DFT results

Q: What does LDA give for rhombohedral Cl1 I1 K2 (11$\bar{2}$0) (R$\bar{3}$m) (slab thickness = 4.5 Å)?
A: The conduction band minimum below the vacuum level is 1.9 eV.

Q: What does r²SCAN give for ZnSnSb2 (I-42d) (remark: doubtful: the k-mesh, or the interpolation on it, may be too coarse)?
A: The length of lattice vector a is 6.362 Å and the unit-cell edge length c is 12.50 Å.
Experiment gives it a = 6.273, c = 12.546 Å (chalcopyrite, 298 K).